Crystal; Symmetry; Theory; Atomic volume [Å^3/atom]
La3InSn3; C2/m; DFT (PBEsol); 29.5